{"formula": "WSe2", "case": "two-dimensional (2D) nanosheet", "xc": "GGA-PBE", "VBM depth below vacuum [eV]": 5.08}
{"formula": "PbCl2", "case": "sheet", "xc": "HSE03", "VBM depth below vacuum [eV]": 7.82}
{"formula": "ZrSnS4", "case": "two-dimensional (2D) nanosheet", "xc": "r²SCAN", "VBM depth below vacuum [eV]": 6.85}
{"formula": "GeSb2Te4", "case": "two-dimensional (2D) nanosheet, strained +2% along both in-plane axes", "xc": "rSCAN", "remark": "doubtful", "VBM depth below vacuum [eV]": 4.86}
{"formula": "Mo2S3Se", "case": "sheet", "xc": "GGA-PBEsol", "remark": "doubtful", "VBM depth below vacuum [eV]": 5.30}
{"formula": "GaSe", "case": "two-dimensional (2D) nanosheet", "xc": "r2SCAN+D3(BJ)", "VBM depth below vacuum [eV]": 6.09}
{"formula": "Sc2SeTe2", "case": "two-dimensional (2D) nanosheet, +3% in-plane uniaxial strain perpendicular to the shortest lattice vector, other dimensions fixed", "xc": "HSE", "VBM depth below vacuum [eV]": 5.83}
{"formula": "Bi2Te3", "case": "two-dimensional (2D) nanosheet", "xc": "HSE", "VBM depth below vacuum [eV]": 5.63}
{"formula": "PtPdSe2S2", "case": "sheet, +1% uniaxial strain along a shortest lattice vector", "xc": "HSE06@PBE", "remark": "doubtful", "VBM depth below vacuum [eV]": 6.39}
{"formula": "FePS4", "case": "sheet", "xc": "LDA", "VBM depth below vacuum [eV]": 5.47}
{"formula": "ZnSnBr6", "case": "two-dimensional (2D) nanosheet, strained +1% along both in-plane axes", "xc": "RPBE+D3", "VBM depth below vacuum [eV]": 7.10}
{"formula": "As", "case": "sheet", "xc": "MS2", "VBM depth below vacuum [eV]": 4.06}
{"formula": "WS2", "case": "two-dimensional (2D) nanosheet, uniaxially strained in-plane by +1.6%, normal to a shortest lattice vector", "xc": "HSE06@PBE", "VBM depth below vacuum [eV]": 5.92}
{"formula": "Bi3SbTe6", "case": "two-dimensional (2D) nanosheet", "xc": "r²SCAN", "VBM depth below vacuum [eV]": 5.45}
{"formula": "ZnH2O2", "case": "two-dimensional (2D) nanosheet", "xc": "GGA-PBEsol", "VBM depth below vacuum [eV]": 3.76}
{"formula": "ZrNCl", "case": "two-dimensional (2D) nanosheet, uniaxially strained in-plane by -0.75%, normal to a shortest lattice vector", "xc": "r²SCAN", "VBM depth below vacuum [eV]": 6.93}
{"formula": "Mg2SnBr6", "case": "sheet, +1.6% biaxial strain in its plane", "xc": "GGA-PBEsol", "VBM depth below vacuum [eV]": 6.35}
{"formula": "ZrPtS2Se2", "case": "two-dimensional (2D) nanosheet, uniaxially strained in-plane by +1.5%, normal to a shortest lattice vector", "xc": "revPBE", "remark": "doubtful", "VBM depth below vacuum [eV]": 5.29}
{"formula": "CrPSe4", "case": "two-dimensional (2D) nanosheet, strained -1.2% along both in-plane axes", "xc": "GGA-PBEsol", "VBM depth below vacuum [eV]": 5.09}
{"formula": "InCl3", "case": "sheet, on the lattice of InBr3", "xc": "rSCAN", "VBM depth below vacuum [eV]": 8.70}
{"formula": "AgP2BiSe6", "case": "two-dimensional (2D) nanosheet", "xc": "HSE06@PBE", "remark": "doubtful", "VBM depth below vacuum [eV]": 6.36}
{"formula": "Zr3Cl4F2", "case": "sheet, +1.5% uniaxial strain in its plane, at right angles to a shortest lattice vector", "xc": "PW91", "VBM depth below vacuum [eV]": 4.10}
{"formula": "GeS2", "case": "sheet, +3% uniaxial strain in its plane, at right angles to a shortest lattice vector, other dimensions held", "xc": "GGA-PBEsol", "VBM depth below vacuum [eV]": 5.60}
{"formula": "Pb2SSe", "case": "sheet, +2% biaxial strain in its plane", "xc": "LDA", "VBM depth below vacuum [eV]": 4.76}
{"formula": "WMoTe4", "case": "two-dimensional (2D) nanosheet", "xc": "r²SCAN", "VBM depth below vacuum [eV]": 4.90}
{"formula": "Sb8Se6Te5S", "case": "two-dimensional (2D) nanosheet, strained +3% along both in-plane axes", "xc": "PBE+D3(BJ)", "remark": "doubtful", "VBM depth below vacuum [eV]": 4.64}
{"formula": "CdMnCl4", "case": "two-dimensional (2D) nanosheet, uniaxially strained in-plane by -2%, normal to a shortest lattice vector", "xc": "PBE+U", "VBM depth below vacuum [eV]": 7.31}
{"formula": "Zr2Se3S3", "case": "two-dimensional (2D) nanosheet, strained +2% along both in-plane axes", "xc": "LDA", "remark": "doubtful", "VBM depth below vacuum [eV]": 5.54}
{"formula": "WSeTe", "case": "two-dimensional (2D) nanosheet, strained -1.2% along both in-plane axes", "xc": "r²SCAN", "VBM depth below vacuum [eV]": 4.94}
{"formula": "GeS", "case": "two-dimensional (2D) nanosheet, strained +0.5% along both in-plane axes", "xc": "GGA-PBE", "VBM depth below vacuum [eV]": 5.12}
{"formula": "CuBrCl", "case": "sheet", "xc": "r²SCAN", "VBM depth below vacuum [eV]": 6.71}
{"formula": "SnSSe", "case": "two-dimensional (2D) nanosheet, strained -1.6% along both in-plane axes", "xc": "HSE", "remark": "doubtful", "VBM depth below vacuum [eV]": 6.62}